First-principles data

compound	case	method	remark	shift in the O K-edge absorption threshold with respect to the same atom without the defect [eV]	centre-of-gravity shift of the O K-edge absorption spectrum with respect to the same atom in the defect-free cell [eV]
amorphous In-Ga-Zn oxide (In:Ga:Zn = 1:3:2)	O atom (neighbours Ga at 1.88 Å (which has 4 O), Zn at 1.99 Å (4 O), Zn at 2.08 Å (5 O), Zn at 2.20 Å (4 O); 2.79 Å from the defect) at an O vacancy (charge 0; the missing O was bonded to 2 In and 2 Zn; nearest metals Zn at 1.4 Å, In at 1.8 Å, Zn at 2.3 Å, In at 3.1 Å and Zn at 3.2 Å)	r²SCAN with a full core hole	such values missed their lab check; a learned potential made the glass	0.16	0.09
low-density a-InGaZnO₄ (ρ = 4.75 g/cm³)	O atom (neighbours Ga at 1.82 Å (which has 4 O), Zn at 1.88 Å (3 O), In at 2.54 Å (4 O); 3.37 Å from the defect) at an O vacancy (charge 0; the missing O was bonded to 2 In and 1 Ga; nearest metals In at 1.5 Å, Ga at 1.9 Å, Zn at 3.0 Å, In at 3.1 Å and Ga at 3.4 Å)	LAK with a full core hole on r²SCAN geometries	such values missed their lab check; a learned potential made the glass; includes a lasting rearrangement of the glass	-0.69	0.03
a-In-Zn-O (cation ratio In:Zn = 1:2)	O atom (neighbours Zn at 1.90 Å (which has 4 O), Zn at 1.91 Å (4 O), Zn at 1.92 Å (4 O); 2.16 Å from the defect) at an O vacancy (charge 0; the missing O was bonded to 2 In and 2 Zn; nearest metals Zn at 2.1 Å, Zn at 2.2 Å, In at 2.3 Å, In at 2.6 Å and Zn at 3.3 Å)	LAK with a full core hole on r²SCAN geometries	such values missed their lab check; a learned potential made the glass	-0.56	-0.14
a-In-Zn-O (cation ratio In:Zn = 5:1)	O atom (neighbours In at 2.14 Å (which has 6 O), In at 2.21 Å (5 O), In at 2.27 Å (5 O), In at 2.36 Å (5 O); 1.92 Å from the defect) at an O vacancy (charge +2; the missing O was bonded to 2 In and 1 Zn; nearest metals In at 1.9 Å, Zn at 2.0 Å, In at 2.2 Å, In at 3.0 Å and In at 3.2 Å)	r²SCAN with a full core hole	such values missed their lab check; a learned potential made the glass; the structure isn't a minimum in HSE06	0.11	-0.56